Simulation summary

| Compound | Space group | System | Method | Remark | Result | measured |
|---|---|---|---|---|---|---|
| Nb-Cu-Ag compound Nb6Cu3Ag | Amm2 | -1.5% biaxial strain in the (010) plane | HSE06 | - | electronic density of states near the Fermi level (within about 0.2 eV) 0.438 states/eV per atom; strain energy 7.213 meV/atom; average in-plane stress (tensile positive) -4.974 GPa | - |
| ordered Sn0.6Ge0.1Si0.3 | R3m | - | PET-OMAD-S (machine-learned potential) | - | ΔH_f 0.13 eV per atom | - |
| HfGe2TiO8 | Cmm2 | - | r2SCAN | - | incompressibility 237 GPa | - |
| Fe2BiNbO6 | R3 | - | vdW-DF-C09 | - | largest atomic spin magnetic moment 3.615 μ_B | - |
| zirconium palladium silicide (ZrPdSi2) | R-3m | - | r2SCAN | - | ΔH_f -0.63 eV per atom | - |
| FeSi2 | Fmmm | - | PBEsol+SOC | - | calculated band gap 0.00 eV | FeSi2 (orthorhombic β, Cmce): band gap 0.85 eV (298 K, direct) |
| Hf-Ti-Zn-Al compound HfTiZn4Al2 | P-6m2 | - | PET-OMat-S (machine-learned potential) | - | lowest zone-center optical phonon frequency (negative if imaginary) 80.12 cm⁻¹ | - |
| H4PbNCl3 | R3 | +3.38% shear strain between [1-100] and [0001] | HSE06+BSE | - | real part of the complex refractive index at 589 nm with excitonic effects 2.264 | - |
| CdY2Ag | P4/mmm | +1.2% biaxial strain in the (001) plane | HSE06 | - | volume per atom 25.7 Å^3/atom | - |
| strontium gallium antimonide (SrGaSb) | P3m1 | - | PBEsol | - | lowest zone-center optical phonon frequency (negative if imaginary) 112.5 cm⁻¹ | - |
| SrS4 | P2/m | - | HSE06 | doubtful: it relaxed to a cell whose proportions differ from the given one's by over 8% | calculated band gap 0.00 eV | - |
| Ge7S5SeTe | R3m | - | r2SCAN | doubtful: it relaxed to a cell whose proportions differ from the given one's by over 8% | incompressibility 31 GPa | - |